First-principles data

According to r²SCAN + SOC, RhCoTiSc (P4mm, #99) has a m_L(Rh) with spins along the a direction of 0.011 Bohr magnetons.